Calculated properties

A random mixed crystal of Pb₀.₇₅Mn₀.₂₅Se (Fm3̄m) was studied in r2SCAN+rVV10, where its net spin magnetic moment per atom equals 0.00 μB/atom.

Within r2SCAN+U, a random mixed crystal of Mn₀.₂₅Fe₀.₇₅SiO₃ (P2₁/c) is found to have a net spin magnetic moment per atom of 0.00 μB/atom.